Ti2V13W12 (Cm), far pair | TM (remark: doubtful: it includes the strain energy of another functional's geometry) | energy of the pair relative to the two isolated defects -0.173 eV
HfMnPd₆ (#123), neutral Pd-on-Mn antisite defect, 32-atom supercell, elemental reference states | DFT-r2SCAN | defect formation enthalpy ΔHf 1.5 eV
ordered InSe₀.₇₅S₀.₂₅ (#186), As dopant on a S site, substitution level 1/6 | HSE06+D3(BJ) | calculated widest DOS gap near the Fermi level EF 0.595 eV | calculated highest occupied to lowest unoccupied eigenvalue gap 0.066 eV | maximum site-projected spin moment 0.282 μ_B
SnPtS₃Te (#156), P dopant on a S site (site 2 of 3), substitution level 1/12 | r²SCAN+rVV10 | D(E) averaged from about 0.4 eV below to about 0.4 eV above EF 0.293 states/eV per atom